Simulation summary

compound  symmetry  system  method  result  expt.
BeMnF4  I41/amd  -  r²SCAN+U  density 3.61 g/cm³; energy above competing phases -3 meV/atom  -
RbAu3P6  P2/m  -  DFT (r2SCAN)  density 6.05 g/cm³; energy above competing phases -17 meV/atom; cohesive energy 3.43 eV/atom  -
Na2LuBiS4  R-3m  -  r²SCAN+rVV10  density 5.19 g/cm³; energy above competing phases 6 meV/atom; cohesive energy 4.20 eV/atom  -
orthorhombic LaCu4Si4  Cmcm, no. 63  NSP calculation  DFT (r2SCAN)  density 6.00 g/cm³; cohesive energy 4.45 eV/atom; states at Fermi level 0.294 per eV per atom  -
rhombohedral Rb2LiWBr6  R3m, no. 160  -  DFT (r2SCAN)  density 4.48 g/cm³; energy above competing phases 49 meV/atom; cohesive energy 3.26 eV/atom  -
Mg4SiN4  P-43m  -  DFT (r2SCAN)  density 2.95 g/cm³; energy above competing phases 677 meV/atom; cohesive energy 3.85 eV/atom  -
orthorhombic Bi2O3  Pna21, no. 33  -  DFT (r2SCAN)  density 9.13 g/cm³; energy above competing phases 58 meV/atom; cohesive energy 3.84 eV/atom  Bi2O3 (P21/c): cohesive energy = 1735.6 kJ/mol (298 K, enthalpy of atomisation at 298.15 K); Bi2O3 (α, P21/c): density = 9.4 g/cm³ (X-ray density)
PbUTe2O8  P21/c  -  r²SCAN+rVV10  density 7.45 g/cm³; energy above competing phases -11 meV/atom; cohesive energy 5.02 eV/atom  density = 7.256 g/cm³ (moctezumite, calculated from X-ray cell)
monoclinic CsSr2ReO6  C2/m, no. 12  -  DFT (r2SCAN)  density 6.27 g/cm³; cohesive energy 5.36 eV/atom  -
Y2CI  P-3m1  -  r²SCAN+rVV10  density 5.17 g/cm³; cohesive energy 5.35 eV/atom; states at Fermi level 0.274 per eV per atom  -
orthorhombic CaAgBi  Pnma, no. 62  -  r²SCAN+rVV10  density 7.57 g/cm³; cohesive energy 3.28 eV/atom; states at Fermi level 0.004 per eV per atom  -
anti-K2NiF4-type Ba4As2O  -  -  r²SCAN+rVV10  density 5.23 g/cm³; cohesive energy 4.36 eV/atom  -
Ni2Au7P  P63/mmc  -  DFT (r2SCAN)  density 15.92 g/cm³; energy above competing phases 40 meV/atom; cohesive energy 3.77 eV/atom; states at Fermi level 0.33 per eV per atom  -
orthorhombic Cu5Cd2O8  Immm, no. 71  -  DFT (r2SCAN)  density 5.51 g/cm³; energy above competing phases 109 meV/atom; cohesive energy 3.72 eV/atom; states at Fermi level 0.24 per eV per atom  -
La2Rh3PtSi4  Ibam  -  DFT (r2SCAN)  density 8.41 g/cm³; energy above competing phases 35 meV/atom; cohesive energy 5.97 eV/atom; states at Fermi level 0.55 per eV per atom  -
monoclinic MnGeO3  C2/c, no. 15  -  r²SCAN+U  density 4.88 g/cm³; energy above competing phases -13 meV/atom  MnGeO3 (orthopyroxene (enstatite type), Pbca): density = 4.777 g/cm³ (X-ray lattice constants)